Computed values

Formula & Space group & Functional & Result \\
\hline
Ca$_{2}$PtSn & P2$_{1}$/m, no. 11 & r2SCAN & volume-normalized absorption cross section of a small nanosphere in water (400–700 nm) 24 μm²/μm³; volume-normalized absorption cross section of a small nanosphere in water (700–1350 nm) 5.4 μm²/μm³ \\
Ni$_{2}$SiP & Pmmn, no. 59 & r2SCAN & color coordinate L* 77; color coordinate a* 1; CIE b* 3; chroma C* 3 \\
Pb$_{2}$AcUS$_{6}$ & R3, no. 146 & r2SCAN+rVV10 & average Bader volume per Pb atom 25.9 Å^3; average Bader volume per Ac atom 25.5 Å^3; average Bader volume per U atom 18.8 Å^3; average Bader volume per S atom 31.8 Å^3 \\
Hf$_{4}$Ga$_{2}$CN & P$\bar{3}$m1, no. 164 & r2SCAN & unscreened intraband plasma energy 3.97 eV; minimum Drude plasma frequency over polarization directions 3.33 eV; energy of the lowest plasmon mode 16.31 eV; solar absorptance of an opaque sample 46 %; luminous transmittance T$_{lum}$ for a 10 nm thin film 23 %; energy width ΔE of the hyperbolic window 0.00 eV \\
Ba$_{4}$N & P$\bar{1}$, no. 2 & r2SCAN+rVV10 & mean Bader charge on barium atoms 0.46 e; mean Bader charge on nitrogen atoms -1.85 e \\
Mg$_{3}$TiPt$_{4}$ & Pmma, no. 51 & r2SCAN & mean Bader charge on magnesium atoms 1.62 e; mean Bader charge on titanium atoms 1.60 e; mean Bader charge on platinum atoms -1.62 e \\
YAuO2 & R-3m & r2SCAN & B/G 4.42; speed of longitudinal sound waves 4.52 km s⁻¹; shear wave velocity 1.88 km s⁻¹; average elastic wave velocity v$_{m}$ 2.13 km s⁻¹; Debye temp. 249 K; minimal lattice thermal conductivity (k$_{min}$) 0.71 W m⁻¹ K⁻¹ \\
Cu$_{2}$NiO$_{4}$ & C2/c, no. 15 & r2SCAN+U & hole effective mass at 8 degrees from the crystallographic a direction 2.7 m₀; m$_{h}$* (∥ b) 3.2 m₀; hole effective mass at 8° from the normal to the ab plane 8.1 m₀ \\
Sc2Zn & Pnma & r2SCAN & electronic DOS at the Fermi energy 0.37 per eV per atom \\
Sn4SiAs6 & Cc & r2SCAN+rVV10 & plasma frequency 0.55 eV; Fermi velocity v$_{F}$ (rms) 2.47 ×10⁵ m/s; ρλ 456 ×10⁻¹⁶ Ω m²; ħω_p,min 0.29 eV; max. plasma freq. 0.83 eV; ρλ product along the best axis 225 ×10⁻¹⁶ Ω m² \\
CuSnSbTe$_{3}$ & P2$_{1}$/m, no. 11 & r2SCAN+rVV10 & ρλ product along the least favorable axis 313 ×10⁻¹⁶ Ω m² \\
Sc2GaSn & P21/m & r2SCAN & electronic DOS at the Fermi energy 0.67 per eV per atom \\